Computed values

PBEsol ΔSCF on HSE06 geometries predicts that an O atom (bonded to 3 Hf at 2.03 to 2.29 Å; 2.4 Å from the defect's centre; 3.2 Å into the amorphous HfO2 from the SiO2/HfO2 interface nearest the channel's upper face) at an O vacancy (charge 0; 2.9 Å into the amorphous HfO2 from the SiO2/HfO2 interface nearest the channel's upper face) in a stack of HfO2/SiO2 on Si(110) (remark: atoms' shifts narrowly missed their lab check; one small model of the interface) has a final-state contribution to the O 1s core-level shift relative to the same atom without the defect of -0.16 eV.